## F6KNaTi in P312, +3% biaxial strain in the (10-10) plane
DFT-PBEsol results
remark: without LO-TO splitting
maximum zone-center phonon frequency (no LO-TO splitting): 578 cm-1

## ZnCrO3 in R-3
AM05 results
density of states within about 0.2 eV of the Fermi energy: 0.605 states/eV per atom
spin polarization around the Fermi energy: 100 %
largest atomic spin magnetic moment: 2.010 μB

## SSe2Sn4Te in Cmmm
DFT-r2SCAN results
lowest ω_opt(Γ) (< 0 if imaginary): -60.37 cm-1

## At2Cl2Cs2Pb in I4/mmm, +1% uniaxial strain along [110]
DFT-PBEsol results
lowest ω_opt(Γ) (< 0 if imaginary): 19.05 cm-1
ε∞ (isotropic average): 4.121
directionally averaged long-wavelength refractive index: 2.030

## Cu2HgSeSnTe3 in Cm
DFT-HSE06 results
remark: doubtful
theoretical band gap: 0.4 eV

## AlCr2Mn3 in P4/mmm, +1.5% biaxial strain in the (001) plane
DFT-r2SCAN results
remark: without LO-TO splitting
maximum zone-center phonon frequency (no LO-TO splitting): 392 cm-1

## AlKO4Si in I-4, +3.6% biaxial strain in the (110) plane, other dimensions held
MACE-MPA-0 (machine-learned potential) results
strain energy: 15.90 meV atom⁻¹
mean biaxial stress (tension positive): 4.203 GPa

## Ba2IN in R-3m
SG4 results
heat of formation: -1.1 eV per atom

## CdMgTe4Zn2 in R3m
DFT-r2SCAN results
remark: without LO-TO splitting
maximum zone-center phonon frequency (no LO-TO splitting): 276 cm-1

## P2Pt3 in P-4m2
DFT-PBEsol results
mean atomic volume: 15 Å3/atom

## S5SeSr6 in C2/m, +1.5% biaxial strain in the (001) plane
DFT-r2SCAN results
strain energy: 3.628 meV atom⁻¹
mean biaxial stress (tension positive): 1.354 GPa

## Ba2Cl2FH in P-4m2
DFT-HSE06 results
remark: doubtful
directional harmonic mean hole mass ⟨1/mh*⟩⁻¹: 3.725 m0

## Cl6Li2Ti in R-3, on the lattice of Li2HfCl6
rev-vdW-DF2 results
theoretical band gap: 2.0 eV

## AgAs3Ti2 in P-4m2
DFT-r2SCAN results
lowest ω_opt(Γ) (< 0 if imaginary): 59.67 cm-1

## magnesium indium selenide (MgIn2Se4) in P-42m
DFT-HSE06 results
theoretical band gap: 2.0 eV

## Be2N3P in Cmc21
evGW0@r²SCAN results
theoretical band gap: 6.9 eV

## Ca2Zn3S4Se in I-4m2
DFT-HSE06 results
remark: without LO-TO splitting
maximum zone-center phonon frequency (no LO-TO splitting): 352 cm-1

## AgCuIn2Se3S in P1
DFT-PBEsol results
G_Hill: 18.65 GPa
E_VRH: 50.74 GPa
maximum zone-centre phonon frequency ω_max of the modelled cell: 296.4 cm-1
mixing enthalpy with respect to I-4 AgCuIn2Se4 and I-4 AgCuIn2S4: 1.262 meV atom⁻¹
Poisson's ratio (Voigt–Reuss–Hill average): 0.360
longitudinal wave speed cL in a polycrystal: 3.898 km s⁻¹

## HgZn3S4 in P3m1
DFT-r2SCAN results
theoretical band gap: 1.3 eV

## anatase (titanium(IV) oxide), -0.8% biaxial strain in the (001) plane
Buckingham (force field) results
strain energy: 1.964 meV atom⁻¹
mean biaxial stress (tension positive): -3.502 GPa

## Al2Ga2InP5 in Cm
DFT-HSE06 results
theoretical minimum vertical band gap: 2.183 eV

## Ag2BaSb4 in Fddd
DFT-PBEsol results
remark: doubtful
lattice parameter a: 7.215 Å
cell parameter along the b axis: 9.591 Å

## GaAl2N3 in Immm
DFT-r2SCAN results
mean atomic volume: 9 Å3/atom

## NPSe in P32
DFT-PBEsol results
directional harmonic mean hole mass ⟨1/mh*⟩⁻¹: 0.805 m0
G_Hill: 29.34 GPa
E_VRH: 72.21 GPa
stiffness matrix element C11: 74.09 GPa
stiffness matrix element C12: 24.77 GPa

## GeMn2PrSi in I4mm
PBEsol+DMFT results
largest paramagnetic-state d-shell local moment at long times: 2.017 μB
largest instantaneous d-shell moment m_inst: 2.675 μB

## N2NbZr in Pmma
DFT-r2SCAN results
density of states within about 0.2 eV of the Fermi energy: 0.433 states/eV per atom

## PdPt2Sb2 in R-3m, +2% uniaxial strain along [1-100]
r²SCAN+SOC results
theoretical band gap: 0.0 eV

## MnNi2 in C2/m
DFT-r2SCAN results
remark: not the ground state
mean Ni-site bond distance (CN = 12): 2.537 Å

## C5Si2Ta2Ti in P3m1
rMS-RPBEl results
density of states within about 0.2 eV of the Fermi energy: 0.308 states/eV per atom

## PbSnSSe in R-3m
DFT-PBEsol results
remark: without LO-TO splitting
maximum zone-center phonon frequency (no LO-TO splitting): 224 cm-1

## lanthanum oxytelluride (La2O2Te) in P-3m1
DFT-PBEsol results
heat of formation: -2.9 eV per atom

## NbCo5 in F-43m, at 6 GPa
DFT-r2SCAN results
mean atomic volume: 12 Å3/atom